First-principles data

| Formula | Space group | System | Functional | Remark | Result |
|---|---|---|---|---|---|
| Co2GeSi | P21 | (001) surface, 17.9 Å film | SevenNet-l3i5 (machine-learned potential) | - | surface energy per unit area 1.59 J/m^2 |
| FeNiB2 | Pmn21 | (010) surface, 5.1 Å film | DFT-LDA | doubtful | surface energy per unit area 2.96 J/m^2 |
| monoclinic NbS2 | Cm | - | rev-vdW-DF2 | doubtful | electronic density of states near the Fermi level (within about 0.4 eV) 0.699 states/eV per atom |
| InAlN2 | I-42d | (110) surface, 10.1 Å film | GGA-PBEsol | doubtful: it includes the strain energy of another functional's geometry | surface energy per unit area 1.90 J/m^2 |